| formula | space group | system | functional | remark | highest-frequency Γ mode without LO–TO splitting [cm^-1] |
|---|---|---|---|---|---|
| KCuO | I4/mmm | - | SOGGA | without LO-TO splitting | 612 |
| tetragonal Ag$_2$HgZrTe$_4$ | No. 121 | - | GGA-PBEsol | without LO-TO splitting | 216 |
| orthorhombic In$_4$SbAs$_5$ | No. 44 | lattice fixed to that of In$_4$GaAs$_5$ | r²SCAN | without LO-TO splitting | 248 |
| tetragonal TaCu$_2$ | No. 139 | - | GGA-PBEsol | without LO-TO splitting | 231 |
| cubic TaNiCu$_4$ | No. 216 | - | HISS | without LO-TO splitting | 407 |
| orthorhombic Al$_3$P$_2$As | No. 31 | - | GGA-PBEsol | without LO-TO splitting | 448 |
| cubic Ca$_2$CuGa | No. 225 | - | WC | without LO-TO splitting | 210 |
| tetragonal Ga$_4$PSb$_3$ | No. 115 | - | GGA-PBEsol | without LO-TO splitting | 309 |